DFT results

With DFT-PBE, we obtain for the (11-20) surface of ScInN2 (R-3m) (4.9 Å film) (remark: doubtful: it includes the strain energy of another functional's geometry) a specific surface energy of 2.1 J m-2. With PET-OMat-S (machine-learned potential), we obtain for PbInLa12Mg2 (No. 1) a formation energy of -0.2 eV per atom.